With r2SCAN on HSE06 geometries, we obtain for vanadium at a substitutional site in C (space group Fd-3m) (charge 0, spin 1/2, about D2d symmetry, nucleus: C with 4 C at 1.53 to 1.55 Å, 3.92 Å from the atom with the most spin, mean of 4 alike) (remark: in a test radical the isotropic part was over 25% off the all-electron value) an isotropic ¹³C hyperfine coupling constant of -1.22 MHz and a b(¹³C) (where A∥ = a + 2b) of 0.15 MHz.

With PBEsol on HSE06 geometries, we obtain for N on C's site next to S on C's site in 4H-SiC (space group P63mc) (4H polytype, charge 0, spin 1/2, on the hexagonal site of C and the quasi-cubic site of C, about Cs symmetry, nucleus: C with 4 Si at 1.88 to 1.89 Å, 3.56 Å from the atom with the most spin, mean of 2 alike) (remark: probably depends on the cell's size) an isotropic ¹³C hyperfine coupling constant of 32.6 MHz, a b(¹³C) (where A∥ = a + 2b) of 0.23 MHz and a spin density integrated over the atom's Voronoi cell of 0.007 electrons.